DFT results

Q: What does RPA@r²SCAN give for YHf₂C₃ (space group P3̄m1)?
A: The formation energy from the elements is -0.74 eV per atom.

Q: What does vdW-DF3-opt1 give for Sr₂Ag₂Bi₂Se₃S₃ (space group P1̄) ((2,2) superlattice) (remark: doubtful: it includes the strain energy of another functional's geometry)?
A: The formation energy from the elements is -0.94 eV per atom.

Task: estimate the rVV10 result for α-PtO2 (space group P-3m1).
Answer: formation energy from the elements -0.61 eV per atom
In experiments on PtO2 (phase not stated), the formation enthalpy is -133.98 kJ/mol (298 K).

Task: estimate the PET-MAD-S 1.6 (machine-learned potential) result for W₂RhAg (space group P4/mmm).
Answer: formation energy from the elements 0.46 eV per atom

Task: estimate the DFT-PBEsol result for Fe₄Co₂SiGe (space group Pmn2₁) ((2,2) superlattice).
Answer: formation energy from the elements -0.31 eV per atom

Q: What does DFT-r2SCAN give for L10 VIr (space group P4/mmm)?
A: The formation energy from the elements is -0.57 eV per atom.

Task: estimate the DFT-PBEsol result for Mn₃Co (space group Pmmn).
Answer: formation energy from the elements -0.09 eV per atom

Task: estimate the DFT-PBEsol result for LaZrCo₂SiGe (space group P2/c) ((2,2) superlattice).
Answer: formation energy from the elements -0.73 eV per atom